DFT results

Within HSE06 hybrid DFT, CsNiHfS3 (No. 63) is found to have a theoretical direct band gap of 1.14 eV.

C15H12ClFN2O5 (No. 2) was studied in HSE06 hybrid DFT, where its theoretical direct band gap equals 3.09 eV and its theoretical fundamental gap including spin–orbit effects equals 3.09 eV.